First-principles data

Crystal; Symmetry; Case; Functional; Remark; Result
polar orthorhombic HfO2; Pca21; O-site C, 4-coordinate O site, mean O–Hf bond length 2.18 Å, spin-only moments 0 μB (charge +2) and 1 μB (charge +1), charge +1 in a higher-lying local minimum; DD-r2SCAN; "it has rearranged away from the named sites; such barriers missed their lab check, and real ones can be far lower"; Marcus capture barrier (electron capture at charge +2) 0.12 eV
MgO; Fm-3m; C on O's site, net spin 1 μB at charge +3 and 2 μB at charge +2, in a metastable form at charge +3; HSE06 hybrid DFT; "it has rearranged away from the named sites; one charge is never the lowest (negative U); one vibration describes it poorly; such barriers missed their lab check, and real ones can be far lower"; "Marcus capture barrier (electron capture at charge +3) 1.13 eV; classical capture barrier from the configuration-coordinate curves (hole capture at charge +2) 0.06 eV; Marcus capture barrier (hole capture at charge +2) 0.08 eV"
zinc-blende GaAs; F-43m; vacancy of As next to interstitial H, net spin 0 μB at charge 0 and 1 μB at charge -1, in a metastable form at charge 0 and -1; r2SCAN meta-GGA; "one charge is never the lowest (negative U); the carrier changes its orbital on the way; from an extrapolated curve; such barriers missed their lab check, and real ones can be far lower"; "Marcus capture barrier (electron capture at charge 0) 0.09 eV; classical capture barrier from the configuration-coordinate curves (hole capture at charge -1) 1.16 eV; Marcus capture barrier (hole capture at charge -1) 0.19 eV"
4H-SiC; P63mc; Si antisite on the C site next to the F interstitial, C_k site, net magnetic moment 0 μB when the charge is +3 and 1 μB when it is +2; HISS; "one charge is never the lowest (negative U); from an extrapolated curve; such barriers missed their lab check, and real ones can be far lower"; "Marcus capture barrier (electron capture at charge +3) 0.06 eV; Marcus capture barrier (hole capture at charge +2) 0.02 eV"
diamond (C); -; Cl at a substitutional site, net magnetization 2 μB (q = +1), 3 μB (q = 0); r2SCAN meta-GGA; "the spin is unsure; the carrier changes its orbital on the way; such barriers missed their lab check, and real ones can be far lower"; "Marcus capture barrier (electron capture at charge +1) 0.90 eV; Marcus capture barrier (hole capture at charge 0) 0.68 eV"
monoclinic ZrO2; -; C interstitial, spin magnetic moments of 1 and 0 μB in charge states -3 and -4, respectively, metastable in charge state -3; HISS; "one charge is never the lowest (negative U); the same atoms are lower as another defect; the host also self-traps holes; such barriers missed their lab check, and real ones can be far lower"; Marcus capture barrier (hole capture at charge -4) 1.35 eV
rutile TiO2; -; Ti-site Ru, spin magnetic moments of 3 and 2 μB in charge states +1 and 0, respectively, metastable in charge state +1; HSE06 hybrid DFT; "depends on the cell's size; such barriers missed their lab check, and real ones can be far lower"; Marcus capture barrier (electron capture at charge +1) 0.29 eV
sapphire (Al2O3); -; Al-site La, net magnetization 2 μB (q = +2), 1 μB (q = +1); HISS; "the carrier changes its orbital on the way; such barriers missed their lab check, and real ones can be far lower"; Marcus capture barrier (hole capture at charge +1) 0.10 eV